Computed values

We ran r2SCAN meta-GGA on SnGe$_{3}$ (R3m, no. 160) and found that its unit-cell edge length a is 4.179 Å, its unit cell dimension c is 40.97 Å, its crystal density is 5.410 g cm⁻³, its ⟨d$_{NN}$⟩ is 2.521 Å, its distance from tin to the closest atom in its first coordination shell is 2.595 Å and its longest Sn bond length in the first coordination shell is 2.655 Å.

When MgIrRhAl (F$\bar{4}$3m, no. 216) ((001) in-plane biaxial strain of +3%) is calculated with HSE06 hybrid DFT, the calculated E$_{g}$ is 0.00 eV.

When In$_{4}$Al$_{2}$P$_{5}$As (P3m1, no. 156) ((0001) in-plane biaxial strain of +0.8%) is calculated with HSE06 hybrid DFT, the unit-cell edge length a is 4.122 Å, the unit cell dimension c is 20.02 Å, the crystal density is 4.189 g cm⁻³, the ⟨d$_{NN}$⟩ is 2.482 Å, the distance from indium to the closest atom in its first coordination shell is 2.537 Å and the longest In bond length in the first coordination shell is 2.579 Å.

When LiVNO (Pmmn, no. 59) is calculated with r2SCAN meta-GGA, the formation energy is -1.87 eV per atom.